DFT results

Task: estimate the DD-RSH-CAM result for actinium-site magnesium in TmAcWO6 (space group #149) (remark: 4f levels left out).
Answer: charge-state transition level (0/−1) referenced to the VBM 2.23 eV and charge-state transition level (0/−1) under the CBM 3.81 eV